First-principles data

r2SCAN+D4 gives a neutral Bi vacancy (site 1 of 2) in Bi2SbSe3 (P-3m1) (36-atom cell, chemical potentials of the pure elements) a defect formation energy of 2.6 eV.

r2SCAN meta-GGA gives a neutral Sb vacancy in Al3AsSb2 (I-4m2) (54-atom cell, chemical potentials of the pure elements) (remark: doubtful) a defect formation energy of 3.7 eV.

rev-vdW-DF2 gives a neutral Cu vacancy (site 1 of 2) in MgCu2 (P63/mmc) (36-atom cell, Cu-rich) (remark: doubtful: it includes the strain energy of another functional's geometry) a defect formation energy of 0.9 eV.

BEEF-vdW predicts that a neutral S vacancy (3-fold site) in Mn4GeS8 (R-3m) (26-atom cell, chemical potentials of the pure elements) (remark: doubtful: it includes the strain energy of another functional's geometry) has a defect formation energy of 1.1 eV.

PBEsol+D3(BJ) gives a neutral Se vacancy (site 2 of 3) in CdHgSSe (P3m1) (36-atom cell, from the pure elements) (remark: doubtful: it includes the strain energy of another functional's geometry) a defect formation energy of 2.1 eV.

HSE06 hybrid DFT gives neutral O at an interstitial site in KZrF5 (Immm) (28-atom cell, chemical potentials of the pure elements) a defect formation energy of 2.5 eV.

GGA-PBEsol predicts that a neutral Zn-on-Hg antisite (site 1 of 3) in CdHg4Zn3Te8 (Cmm2) (32-atom cell, chemical potentials of the pure elements) has a defect formation energy of -0.5 eV.

HSE06 hybrid DFT gives neutral H at an interstitial site in La2AlGe2 (P4/mbm) (30-atom cell, chemical potentials of the pure elements) (remark: doubtful: it includes the strain energy of another functional's geometry) a defect formation energy of -0.1 eV.